Simulation summary

compound, space group, system, theory, remark, result
the gas-phase protolysis SiHCl(CH3)2 + HCl → SiHCl2CH3 + CH4, -, -, PW6B95-D3(BJ)//ωB97X-D3(BJ), -, reaction enthalpy at 298 K -98.1 kJ/mol
"hexagonal La2O3, clean (0001) surface", -, "ordered monolayer of the phosphonic acid C18H39O3P (R-PO(OH)2 → RPO3H* + H*, R = octadecyl, H* on a surface anion)", rev-vdW-DF2, "this kind of calculation missed its lab check; at one density or more, protons moved, so the layer isn't quite the equation's product; at one density or more, includes a rearrangement of the surface", "packing density with the lowest energy per molecule (out of 2.99, 3.74 and 4.99) 2.99 molecules/nm²"
zinc-blende GeSi, -, "substitutional gold impurity at the silicon site (AuSi), an ordered alloy, charge +1, spin 1, about C1 symmetry, nucleus: Ge with 3 Si at 2.39 to 2.40 Å and 1 Au at 2.50 Å, 2.5 Å from the atom with the most spin", HSE06, the ground state is unsure; the isotropic part lacks core polarization, isotropic ⁷³Ge hyperfine coupling a -19.7 MHz; axial ⁷³Ge hyperfine coupling b (A∥ = a + 2b) -7.06 MHz
gas-phase reaction Ta(CH3)3Cl2 + CH3OH → Ta(CH3O)(CH3)2Cl2 + CH4, -, -, CCSD(T)//ωB97X-D3(BJ), "the same calculation in ωB97M-V missed its lab check on activation energies; its basis overbinds saddles with such heavy atoms, so the barrier is probably too low", "activation enthalpy at 298 K (from separated reactants, singlet path) 20.9 kJ/mol"
amorphous In-Ga-Zn-O (In:Ga:Zn = 4:1:1), -, "In atom (bonded to 5 O; to 6 O without the defect; 2.80 Å from the defect) at an O vacancy holding two H (charge 0; as two H on metals; the missing O was bonded to 3 In and 1 Zn; nearest metals In at 2.2 Å, Zn at 2.2 Å, In at 2.3 Å, In at 2.5 Å and Ga at 3.2 Å)", LAK on r²SCAN geometries, "such values missed their lab check, which had only other elements; a learned potential made the glass", quadrupole coupling C_Q of ¹¹⁵In 294 MHz
intermediate in the aqueous cleavage of the Si-O bond of Si(CH2CH2CF3)(OH)2-OSiH3 (a cluster model of a low-k film or a silane's monolayer) by water, -, "3 further explicit waters, in pure water, associative path; at this point: adduct", ωB97M-V/SMD//B3LYP-D4, -, Si-O Wiberg bond order (bond to the leaving group) 0.54; intrinsic atomic orbital charge on the central Si 1.77 e; intrinsic atomic orbital charge on the leaving O -1.04 e
reaction TiCl4* + SiI3* → TiCl3* + SiClI3* on Si-terminated C49-TiSi2(021) (axes a < c < b), -, -, harmonic transition-state theory on r²SCAN+rVV10//rev-vdW-DF2, "the same calculation in rev-vdW-DF2 missed its lab check on barriers; the surface itself rearranges; an adsorbate has partly split; close to its periodic image, so may depend on the cell's size; DFT didn't follow the whole path", "log10 of the forward rate constant in s⁻¹ (200 °C, per site at unit coverages) 8.6; log10 of the forward rate constant in s⁻¹ (300 °C, per site at unit coverages) 9.2; log10 of the forward rate constant in s⁻¹ (400 °C, per site at unit coverages) 9.7"
amorphous In-Ga-Zn oxide (In:Ga:Zn = 1:1:4), -, "O atom (neighbours Ga at 1.94 Å (which has 4 O), Ga at 1.97 Å (4 O), Zn at 2.05 Å (4 O), In at 2.28 Å (6 O); 3.81 Å from the defect) at an O vacancy with one H 3.6 Å away (charge -1; as H on metal; the missing O was bonded to 2 In and 2 Zn; the metals nearest to the vacant site are In at 1.8 Å, In at 2.1 Å, Zn at 2.3 Å, Zn at 2.4 Å and In at 3.5 Å)", LAK ΔSCF on r²SCAN geometries, "not checked against measurements; a learned potential made the glass; it may ionize in a larger cell; metals trap two of the electrons, and in HSE06 such forms are almost never as stable as charge +1; without the cell's charged background, about 0.2 eV higher per unit of positive charge", core-level O 1s binding-energy shift (relative to its element's mean in the defect-free film) 0.41 eV
interstitial O near the interface of Al2SiO5 on GaN(0001), -, "5.4 Å into the GaN from interface 2, the N face, (000-1), of GaN against Al2SiO5, bonded to 4 Ga at charge +2, bonded to 3 Ga at charge -2", HSE06, one site in one model; the defect moves or rebonds away from this site, "net spin moment (charge state +2) 2 μB; length of the O atom's shortest bond, to Ga (charge state +2) 1.952 Å; intrinsic atomic orbital (IAO) charge of the O atom (charge state +2) -0.70 e; largest Hirshfeld spin of one atom, on N (charge state +2) 0.73 μB"
Fe_Ti–V_O pair at a (100)-oriented 180° domain wall of tetragonal BaTiO3, -, "a, b of SrTiO3, q = +1, defect at (0.5, 0.5, 0.5)/(0, 0.5, 0.5) of the non-polar parent cell, 65 Å² of wall plane per defect", HSE06 on r²SCAN+rVV10 geometries, "not checked against measurements; uncorrected for its images' field, which can attract the wall", binding energy to the wall (positive if they attract) 0.045 eV; size of its energy difference between the two domains 0.001 eV
Si2N2O, Cmc21, "Sc on Si's site, charge -1, atom: Si with 1 O at 1.59 Å and 3 N at 1.73 Å, 3.2 Å from the defect", r²SCAN ΔSCF, such values missed their lab check; the frozen core may make Si's shifts 10 to 20% too large, core-level Si 2p binding-energy shift (relative to the perfect crystal) -1.13 eV; initial-state part of the Si 2p shift (relative to the perfect crystal) -1.08 eV; final-state (screening) part of the Si 2p shift (relative to the perfect crystal) -0.05 eV
"hydroxylated monoclinic ZrO2(-111), with 4.5 bridging OH per nm²", -, "reaction O-AlMe(OiPr)* + H2O → O-Al(OH)(OiPr)* + CH4 (co-reactant's ligand exchange; following O-H* + AlMe2(OiPr) → O-AlMe(OiPr)* + CH4; the grafted Al is bonded to two O of the surface), 1.33 nm² cell", r²SCAN+rVV10, this method missed its lab check on barriers; a higher saddle may lie on the way; the barrier may be largely the molecule's release from another site, activation barrier (from the adsorbed state) 1.28 eV; transition-state energy (relative to the separated reactants) 0.02 eV; reverse barrier (from the adsorbed products) 1.82 eV
m-HfO2, -, "vacancy-tungsten pair (VO–WHf), charge +2, spin 1, on the O site with 3 Hf at a mean 2.08 Å, about C1 symmetry, nucleus: O with 1 W at 2.02 Å and 3 Hf at 2.17 to 2.39 Å, 2.02 Å from the atom with the most spin", r²SCAN on HSE06 geometries, in a test radical the isotropic part was over 25% off the all-electron value, isotropic ¹⁷O hyperfine coupling a -5.73 MHz; axial ¹⁷O hyperfine coupling b (A∥ = a + 2b) -3.72 MHz
hexagonal BN, P63/mmc, "layered hexagonal form, shear on (0001) in [1-100], remaining stress components zero", r²SCAN+rVV10, -, gap between the layers (at 0% shear strain) 3.263 Å; gap between the layers (at 1.4% shear strain) 3.263 Å; gap between the layers (at 3.5% shear strain) 3.267 Å; gap between the layers (at 5.2% shear strain) 3.271 Å; gap between the layers (at 6.1% shear strain) 3.275 Å; gap between the layers (at 7% shear strain) 3.279 Å
amorphous In-Zn oxide (In:Zn = 1:3), -, "In atom (bonded to 6 O at 2.10 to 2.37 Å), defect-free, quenched sample 6", HSE06 on r²SCAN geometries, "such values missed their lab check, which had only other elements; a learned potential made the glass; the sign means little, as η is near 1", quadrupole coupling C_Q of ¹¹⁵In 251 MHz
hexagonal GaN, -, "germanium-iron pair (GeGa–FeGa), ground-state configuration in each charge state", DD-r²SCAN, its two charges lie on unlike sites or axes; not checked against measurements, transition level above valence band (+1/0) 2.58 eV; pressure coefficient of the transition level's height above the valence band (+1/0) 9 meV/GPa; pressure coefficient of the transition level's depth below the conduction band (+1/0) 29 meV/GPa
an As dangling bond (backed by two Ga and one As) with S in place of the As near the interface of Al2O3 on As-terminated GaAs(001), -, "1.2 Å into the GaAs from interface 2, the lower As-terminated (001) face of GaAs against Al2O3", r²SCAN, one site in one model; not checked against measurements, passivation reaction energy (negative if exothermic) exchanging atoms with orthorhombic S8 and grey As (Fermi level at mid-gap of GaAs) -0.21 eV
Ruddlesden-Popper Sr4Ti3O10 with 2 Sr replaced by Ca per 2 formula units, -, "lowest arrangement found, stress-free, space group Pc, the ideal Ruddlesden-Popper cell's axes a ≤ b, single domain at 0 K and fixed strain", r²SCAN+rVV10 with PBEsol's Born charges and ε∞, "this method missed its lab check; the Ruddlesden-Popper cell can't hold tilts that may lower it; the cell is polar, so this may be a frozen ferroelectric's response", mean static permittivity 110; static permittivity along a 146; static permittivity along b 146; static permittivity along c 38.3
β-Si3N4(0001) with 6.0 NH2 and 6.0 NH per nm², -, "band of the Si-N stretch of NH2 bonded to Si (mixed with the antisymmetric Si-N stretch of NH bonded to two Si; 3 modes per cell) at the reacting site after the step N-H* + N-Hf(NH2)3* → (N)2Hf(NH2)2* + NH3 (earlier: HfCl4 binds at N-H and loses Cl as HCl, then NH3 replaces the grafted group's Cl with NH2, releasing HCl (three times)), 1.5 nm² cell", r²SCAN+rVV10, "not checked against measurements; the product may have lower forms; less sure, as it couples to atoms that were held", "infrared intensity (per cell, field normal to the surface) 21 km/mol"
hafnium silicate model compound SiF3-OHf(OH)3 undergoing H3PO4-facilitated Si–O hydrolysis in water, -, "explicit solvation by 3 further H2O, 1 mol dm⁻³ etchant, by an associative mechanism", LC-ωPBE-D3(BJ)/SMD//B3LYP-D4, "this method missed its lab check; includes the metal's uptake of water; the metal may hold too few waters; forms with a further bridge, which can be much lower, were left out", "Gibbs energy of the fourth intermediate relative to the separated reactants (adduct, 25 °C) -30.4 kJ/mol; Gibbs energy of the fifth transition state relative to the separated reactants (Si-O breaks, 25 °C) -17.8 kJ/mol; Gibbs energy of the product complex relative to the separated reactants (25 °C) -54.8 kJ/mol"
interstitial O defect in the near-interface region of an amorphous SiO2/monolayer MoS2 stack, -, "on the amorphous SiO2 side of interface 2 at 7.8 Å, 1 O + 1 Si neighbours in the 0 state and 2 Si in the -2 state", HSE06+D3(BJ), one site in one model, "net spin moment (charge state -1) 1 μB; length of the O atom's shortest bond, to Si (charge state -1) 1.732 Å; intrinsic atomic orbital (IAO) charge of the O atom (charge state -1) -0.58 e; largest Hirshfeld spin of one atom, on O (charge state -1) 0.58 μB"
Ti replacing Al at the Σ11(113)[1-10] symmetric tilt GB of L1_2-Al3Sc, -, 1.11 nm² per solute atom, r²SCAN, not checked against measurements, Rice-Wang change in the work of separation per solute atom (negative if embrittling) (solute at its most stable site on either fracture surface) 0.28 eV; change in the work of separation per area (solute at its most stable site on either fracture surface) 0.04 J/m²; free-surface segregation energy from a substitutional site in bulk Al3Sc (negative if bound) (solute at its most stable site on either fracture surface) -0.01 eV
Co on Si's site near the interface of pseudomorphic Si0.75Ge0.25 on Si(001), -, "2.1 Å into the Si0.75Ge0.25 from interface 1, site bonded to 4 Si", HISS, one site in one model; not converged with the cell's size, effective correlation energy U (charge 0) 0.73 eV
zinc-blende boron phosphide, -, "Cu-for-B substitution, defect charge of -2", HSE06, "from a small supercell, whose images affect the defect strongly", distance from Cu to P (the 4 nearest P) 2.11 Å; stretching force constant between Cu and P (the 4 nearest P) 10.9 eV/Å²
w-AlN, -, "magnesium-hafnium pair (MgAl–HfAl), ground-state configuration in each charge state", DD-r²SCAN, not checked against measurements, lowest principal value of the elastic dipole (positive if it expands the crystal) (charge 0) 10.3 eV; middle principal value of the elastic dipole (positive if it expands the crystal) (charge 0) 19.7 eV; highest principal value of the elastic dipole (positive if it expands the crystal) (charge 0) 21.0 eV
"slab model of the antipolar orthorhombic Pbca Hf0.5Zr0.5O2 (100) surface (free-standing, 6 cation layers)", -, "indices based on a 10.0 × 5.2 × 5.1 Å unit cell, layered Hf/Zr ordering, 1 adsorbed HF per face, 27 Å² surface cell", r²SCAN+rVV10, not checked against measurements, "spacing between cation layers 1 and 2 (counted from the surface, mean of both faces) 2.307 Å; spacing between cation layers 2 and 3 (counted from the surface, mean of both faces) 2.700 Å; spacing between cation layers 3 and 4 (counted from the surface, mean of both faces) 2.310 Å"
amorphous oxide of In and Ga in the atomic ratio 1:1, -, "O atom (bonded to 2 In and 1 Ga; 3.55 Å from the defect) at interstitial H (charge +1; as a hydroxyl; nearest metals In at 2.6 Å, In at 2.6 Å, In at 3.0 Å, In at 3.4 Å and In at 3.4 Å)", r²SCAN, "such values missed their lab check; a learned potential made the glass; the sign means little, as η is near 1", quadrupole coupling C_Q of ¹⁷O -2.59 MHz; field-gradient asymmetry η 0.92
Si_Cu at the Al-terminated θ-CuAl2(001)/N-terminated WC-type TaN(0001) coincidence interface, -, "interfacial solute density of one atom per 1.08 nm², 3:15 surface cells in coincidence at 15°, TaN side strained by 0.1% and -3.7%", r²SCAN, "this method missed its lab check; an idealized interface, with no sites tried inside the TaN; may depend strongly on the coverage; the conductor would break within itself first; the fracture surfaces are metastable", Rice-Wang change in the work of separation per solute atom (negative if embrittling) (solute on the CuAl2 fracture surface) -0.21 eV; change in the work of separation per area (solute on the CuAl2 fracture surface) -0.03 J/m²
V_In near the interface of Al2O3 with cation-terminated In0.5Ga0.5As(001), -, "3.3 Å into the In0.5Ga0.5As from interface 2, the lower cation-terminated (001) face of In0.5Ga0.5As against Al2O3, at a site bonded to 4 As", HISS, one site in one model; the defect moves or rebonds away from this site; includes a wider rearrangement of the stack; not converged with the cell's size; the same calculation in HSE06 missed its lab check, transition level above valence band of In0.5Ga0.5As (+3/-1) 0.32 eV
the reaction cyclo[C(CH)CHCHCHCH]* → cyclo[C(C)CHCHCHCH]* + H* on Rh(100), -, -, rev-vdW-DF2, this method missed its lab check, activation barrier from the adsorbed reactant 0.57 eV
interstitial Nb in amorphous Ta4N, -, "largest interstitial voids as initial sites, relaxed, arithmetic mean over sites", r²SCAN, this method missed its lab check; a learned potential made the glass; single hops understate the barrier to diffusion, barrier of the easiest single hop 2.38 eV; solution energy at the easiest hop's saddle (against bulk Nb) 2.44 eV
tetragonal (P42/nmc) Hf0.5Zr0.5O2 with Ba on 6.25% of the cation sites and compensating vacancies on 3.12% of the O sites, -, "clamped to the polar phase's (111) plane at 0% biaxial strain, in its own lowest orientation, one quasi-random Hf15Zr15Ba2O62 cell", LDA, "the same calculation in r2SCAN+rVV10 missed its lab check; the tetragonal cell is distorted, and is tetragonal only on average", energy relative to the polar Pca21 film -9.0 meV per formula unit